Simulation summary

Compound; Case; Theory; Remark; Result
amorphous InGaZnO4 of low density (5.24 g/cm³); "In atom (with a share of the trapped electrons; neighbours O at 2.13, 2.14 and 2.29 Å; nearest metal In at 2.92 Å; 2.65 Å from the defect) at interstitial H (charge -1; as a hydroxyl; nearest metals Zn at 2.4 Å, Ga at 2.6 Å, In at 2.6 Å, In at 2.7 Å and Ga at 2.9 Å)"; HSE06 ΔSCF on r2SCAN geometries; "not checked against measurements; a learned potential made the glass; metals trap two of the electrons, and in HSE06 such forms are almost never as stable as charge +1; without the cell's charged background, about 0.2 eV higher per unit of positive charge"; ΔBE(In 3d) relative to the In mean in the defect-free film -0.18 eV
initially clean Cu(111) after adsorption of 27.3 O atoms per nm²; A = 0.66 nm² per surface cell; RPBE//r2SCAN+rVV10; "a rebuilt layer, which a real surface needn't reach; r2SCAN+rVV10 missed its lab check on level shifts"; "WF 5.20 eV; Φ(modified) − Φ(unmodified) 0.54 eV"